First-principles data

CaMgS2 (Cmcm)
functional: PET-OMat-S (machine-learned potential)
V/N: 22.6 Å³ per atom